hydroxylated monoclinic HfO2(-111) surface (2.3 terminal OH/nm², 2.3 bridging OH/nm²), Sn atom (bonded to 4 Cl, and to O of the surface) of intact adsorbed SnCl4, at a coverage of 0.76/nm² | PBEsol ΔSCF on r²SCAN+rVV10 geometries (remark: not checked against measurements; a bond of the surface opens) | Sn 3d5/2 CLS relative to Sn coordinated to 4 Cl in an isolated SnCl4 molecule: -2.03 eV